- PbZrO₃–SrSnO₃ heterointerface on a (001) PrScO₃ substrate: a dielectric-dependent hybrid + spin-orbit coupling (remark: this method failed a lab check: barrier for electrons) ΔEc (second layer relative to the first layer) -0.507 eV
- Hg₀.₀₆₂₅Mg₀.₉₃₇₅Se–Hg₀.₆₂₅Zn₀.₃₇₅Se heterointerface on a (001) Hg₀.₄₃₇₅Mg₀.₅₆₂₅Se substrate: HSE06 + spin-orbit coupling ΔEc (second layer relative to the first layer) -1.483 eV, ΔEv (first layer relative to the second layer) -0.931 eV, computed Eg(first layer) 2.900 eV, computed Eg(second layer) 0.486 eV
- CdTe–Hg₀.₆₂₅Mg₀.₃₇₅S₀.₁₂₅Te₀.₈₇₅ heterointerface on a (001) Cd₀.₉₃₇₅Mg₀.₀₆₂₅Te substrate: HSE06 + spin-orbit coupling ΔEc (second layer relative to the first layer) -0.529 eV, ΔEv (first layer relative to the second layer) -0.078 eV, computed Eg(first layer) 1.267 eV, computed Eg(second layer) 0.661 eV
- In₀.₃₇₅Al₀.₆₂₅As₀.₅P₀.₅–In₀.₆₂₅Ga₀.₃₇₅As₀.₀₆₂₅P₀.₉₃₇₅ heterointerface on a (110) GaAs₀.₈₇₅Sb₀.₁₂₅ substrate: HSE06 + spin-orbit coupling ΔEc (second layer relative to the first layer) -0.242 eV, ΔEv (first layer relative to the second layer) -0.131 eV, computed Eg(first layer) 2.025 eV, computed Eg(second layer) 1.652 eV
- AlAs₀.₈₁₂₅Sb₀.₁₈₇₅–In₀.₀₆₂₅Al₀.₉₃₇₅As heterointerface on a (001) InP substrate: HSE06 + spin-orbit coupling ΔEc (second layer relative to the first layer) 0.006 eV, ΔEv (first layer relative to the second layer) 0.162 eV, computed Eg(first layer) 1.491 eV, computed Eg(second layer) 1.660 eV
- KTa₀.₂₅Sb₀.₇₅O₃–PbTi₀.₂₅Ge₀.₇₅O₃ heterointerface on a (001) LSAT substrate: a dielectric-dependent hybrid + spin-orbit coupling (remark: this method failed a lab check: barrier for electrons) ΔEc (second layer relative to the first layer) 0.547 eV
- MgS–MgS₀.₈₇₅Te₀.₁₂₅ heterointerface on a (001) GaAs substrate: HSE06 + spin-orbit coupling ΔEc (second layer relative to the first layer) -0.072 eV, ΔEv (first layer relative to the second layer) -1.061 eV, computed Eg(first layer) 4.534 eV, computed Eg(second layer) 3.401 eV
- K₀.₅Ag₀.₅NbO₃–LaScO₃ heterointerface on a (001) NdScO₃ substrate: a dielectric-dependent hybrid + spin-orbit coupling (remark: this method failed a lab check: barrier for electrons) ΔEc (second layer relative to the first layer) 3.035 eV
- Hg₀.₅₆₂₅Zn₀.₄₃₇₅S₀.₉₃₇₅Te₀.₀₆₂₅–ZnSe heterointerface on a (001) GaAs substrate: HSE06 + spin-orbit coupling ΔEc (second layer relative to the first layer) 1.184 eV, ΔEv (first layer relative to the second layer) -0.077 eV, computed Eg(first layer) 1.211 eV, computed Eg(second layer) 2.318 eV
- Si₀.₈₇₅Sn₀.₁₂₅–Si₀.₅₃₁₂₅Ge₀.₄₆₈₇₅ heterointerface on a (001) Si₀.₅Ge₀.₅ substrate: HSE06 + spin-orbit coupling ΔEc (second layer relative to the first layer) 0.125 eV, ΔEv (first layer relative to the second layer) -0.013 eV, computed Eg(first layer) 0.844 eV, computed Eg(second layer) 0.955 eV
- In₀.₆₂₅Al₀.₂₅Ga₀.₁₂₅P–In₀.₃₇₅Al₀.₆₂₅As₀.₅P₀.₅ heterointerface on a (001) InP substrate: HSE06 + spin-orbit coupling ΔEc (second layer relative to the first layer) 0.073 eV, ΔEv (first layer relative to the second layer) -0.035 eV, computed Eg(first layer) 1.729 eV, computed Eg(second layer) 1.767 eV
- AlAs₀.₃₁₂₅P₀.₆₈₇₅–AlP heterointerface on a (001) GaAs substrate: HSE06 + spin-orbit coupling ΔEc (second layer relative to the first layer) -0.125 eV, ΔEv (first layer relative to the second layer) 0.131 eV, computed Eg(first layer) 1.880 eV, computed Eg(second layer) 1.886 eV